rev-vdW-DF2 run on Cu(hfac)2 adsorbed on Al-terminated θ-CuAl2(001) precovered with 15.9 Al per nm², 1.83 nm² cell, hfac: hexafluoroacetylacetonate (remark: it may split as it lands) finished: d_min(Cu–Al), adsorbate Cu to surface Al = 2.46 Å, d_min(O–Al), adsorbate O to surface Al = 1.79 Å, d_min(C–Al), adsorbate C to surface Al = 2.08 Å, longest O-C bond length in the adsorbate = 1.46 Å, largest C-C bond length inside the adsorbate = 1.55 Å, longest Cu-O bond length in the adsorbate = 2.19 Å